First-principles data

rhombohedral ZrHfCN [R3m], neutral O at an interstitial site (O$_{i}$), 28-atom cell by GGA-PBE → density of electronic states g(E) within roughly 0.4 eV on either side of the Fermi level 0.207 states/eV per atom
VTaNbC3 [P3m1], neutral C interstitial, 24-atom cell by MS2 → density of electronic states g(E) within roughly 0.4 eV on either side of the Fermi level 0.390 states/eV per atom
trigonal PtSeTe [P3m1], neutral antisite Pt on the Te sublattice (Pt$_{Te}$), 27-atom cell by GGA-PBEsol → density of electronic states g(E) within roughly 0.4 eV on either side of the Fermi level 0.339 states/eV per atom
trigonal ordered Ba$_{0.5}$Sr$_{0.5}$PtAs [P$\bar{3}$m1], K-for-Ba substitution (K$_{Ba}$), 1 in 4 by GGA-PBE (remark: doubtful) → density of electronic states g(E) within roughly 0.4 eV on either side of the Fermi level 0.522 states/eV per atom
trigonal Pt$_2$Ta$_2$S$_5$ClSe$_2$ [P3m1], far pair by optB88-vdW (remark: doubtful: the cells may differ in a second way, such as a distortion that only some of them made, so their differences needn't come from the stated change) → density of electronic states g(E) within roughly 0.4 eV on either side of the Fermi level 0.420 states/eV per atom
hexagonal MoZrSe$_4$ [P$\bar{6}$m2], neutral O at an interstitial site (O$_{i}$), 24-atom cell by rVV10 → density of electronic states g(E) within roughly 0.4 eV on either side of the Fermi level 0.170 states/eV per atom
orthorhombic ordered Ta$_{0.5}$Nb$_{0.5}$N [Pmm2] by r2SCAN meta-GGA → density of electronic states g(E) within roughly 0.4 eV on either side of the Fermi level 0.066 states/eV per atom
TiSi [Cmmm], Nb substituting for Ti, 12.5% Nb by GGA-PBEsol → density of electronic states g(E) within roughly 0.4 eV on either side of the Fermi level 0.596 states/eV per atom
antiperovskite InSc$_3$C by GGA-PBE → density of electronic states g(E) within roughly 0.4 eV on either side of the Fermi level 0.311 states/eV per atom, highest zone-center phonon frequency of the computed cell 516.7 cm^-1
tetragonal Al$_2$Ni$_3$Mn [P4/mmm], Pd-for-Ni substitution (Pd$_{Ni}$) (next to 8 Al), 1 in 12 by GGA-PBEsol → density of electronic states g(E) within roughly 0.4 eV on either side of the Fermi level 0.559 states/eV per atom, electron spin polarization in an energy window around E$_F$ -18.57 %, cell spin magnetic moment 16.89 Bohr magnetons, maximum site-projected spin moment 3.333 Bohr magnetons
C15 ZrMo2 [Fd-3m], W substituting for Zr, 1 in 8 by r2SCAN meta-GGA → density of electronic states g(E) within roughly 0.4 eV on either side of the Fermi level 0.588 states/eV per atom
orthorhombic MoNbSe$_4$ [Pmma] by rSCAN (remark: doubtful) → density of electronic states g(E) within roughly 0.4 eV on either side of the Fermi level 0.469 states/eV per atom
monoclinic Au$_2$PTe$_3$I$_2$ [Pm], under -1% of biaxial strain in the (001) plane (on the ordered crystal's own axes) by revPBE → density of electronic states g(E) within roughly 0.4 eV on either side of the Fermi level 0.354 states/eV per atom
trigonal MoW$_2$TaN$_4$ [P3m1], neutral antisite W on the Mo sublattice (W$_{Mo}$), 32-atom cell by DFT-LDA → density of electronic states g(E) within roughly 0.4 eV on either side of the Fermi level 0.345 states/eV per atom
Mn2NiCuSb2 [P-4m2] by GGA-PBEsol → density of electronic states g(E) within roughly 0.4 eV on either side of the Fermi level 0.389 states/eV per atom, electron spin polarization in an energy window around E$_F$ -4.89 %, maximum site-projected spin moment 3.811 Bohr magnetons
CSi5 [C2/m] by GGA-PBE → density of electronic states g(E) within roughly 0.4 eV on either side of the Fermi level 0.075 states/eV per atom, shear modulus (VRH average) 74.06 GPa, aggregate Young's modulus Y (VRH) 181.2 GPa, ν$_H$ 0.223, empirical Vickers hardness estimate 11.18 GPa, polycrystalline longitudinal sound velocity 9.017 km/s
tetragonal CoRu$_2$Mo [P4/mmm] by vdW-DF-cx → density of electronic states g(E) within roughly 0.4 eV on either side of the Fermi level 0.917 states/eV per atom
HfMoN2 [P3], neutral Mo vacancy (3-fold site), 36-atom cell by r2SCAN+rVV10 → density of electronic states g(E) within roughly 0.4 eV on either side of the Fermi level 0.268 states/eV per atom
orthorhombic RuWO$_4$ [Cmmm], N-for-O substitution (N$_{O}$) (next to 2 Ru and 1 W), under -2% of biaxial strain in the (010) plane ({110} on the underlying tetragonal axes), 25% N by GGA-PBE (remark: doubtful: the average over energy may be far from the value at the Fermi level itself, and can even change the other way) → density of electronic states g(E) within roughly 0.4 eV on either side of the Fermi level 0.462 states/eV per atom
Ta2NbSe2Te4 [Cm], neutral Nb-on-Te antisite (site 2 of 4), 27-atom cell by optB88-vdW → density of electronic states g(E) within roughly 0.4 eV on either side of the Fermi level 0.469 states/eV per atom
AlMoB MAB phase, Pb-for-Al substitution (Pb$_{Al}$), 1 in 10 by r2SCAN meta-GGA → density of electronic states g(E) within roughly 0.4 eV on either side of the Fermi level 0.227 states/eV per atom
TaV2N3 [P-6m2], O substituting for N (next to 6 V), 8.33% O by DFT-LDA → density of electronic states g(E) within roughly 0.4 eV on either side of the Fermi level 0.160 states/eV per atom
orthorhombic TeSe$_3$ [Cmmm] by GGA-PBEsol → density of electronic states g(E) within roughly 0.4 eV on either side of the Fermi level 0.546 states/eV per atom, ΔH$_{mix}$ from the Cmmm end members Te and Se -8.657 meV per atom
rhombohedral ordered In$_{0.5}$Ga$_{0.5}$Te [R$\bar{3}$m], neutral Te-site vacancy (V$_{Te}$), 28-atom cell by PW91 (remark: doubtful) → density of electronic states g(E) within roughly 0.4 eV on either side of the Fermi level 0.413 states/eV per atom
triclinic Al$_7$Ni [P$\bar{1}$], neutral N at an interstitial site (N$_{i}$), 32-atom cell by GGA-PBEsol → density of electronic states g(E) within roughly 0.4 eV on either side of the Fermi level 0.398 states/eV per atom
tetragonal Ni$_3$Co$_3$FeGe [P4mm], Mn-for-Fe substitution (Mn$_{Fe}$), 1 in 4 by GGA-PBEsol → density of electronic states g(E) within roughly 0.4 eV on either side of the Fermi level 1.070 states/eV per atom, electron spin polarization in an energy window around E$_F$ -20.50 %, cell spin magnetic moment 28.21 Bohr magnetons, maximum site-projected spin moment 2.532 Bohr magnetons
rhombohedral Sb, neutral C at an interstitial site (C$_{i}$), 32-atom cell by PBE+D3(BJ) → density of electronic states g(E) within roughly 0.4 eV on either side of the Fermi level 0.327 states/eV per atom
tetragonal Al$_8$CuCoRu$_2$ [P4/mmm] by GGA-PBE → density of electronic states g(E) within roughly 0.4 eV on either side of the Fermi level 0.396 states/eV per atom
rhombohedral WHf$_4$C$_5$ [R$\bar{3}$m], neutral Hf-site vacancy (V$_{Hf}$) (site 1 of 2), 30-atom cell by r2SCAN meta-GGA → density of electronic states g(E) within roughly 0.4 eV on either side of the Fermi level 0.262 states/eV per atom
YNi2Rh3 [Cmmm] by rSCAN → density of electronic states g(E) within roughly 0.4 eV on either side of the Fermi level 1.269 states/eV per atom
monoclinic ordered Sn$_{0.5}$Si$_2$Ge$_{1.5}$C [Cm], P-for-Ge substitution (P$_{Ge}$) (site 3 of 3), 1 in 9 by DFT-LDA → density of electronic states g(E) within roughly 0.4 eV on either side of the Fermi level 0.104 states/eV per atom
hexagonal Ni$_3$Hf [P6$_3$/mmc] by r2SCAN meta-GGA → density of electronic states g(E) within roughly 0.4 eV on either side of the Fermi level 0.362 states/eV per atom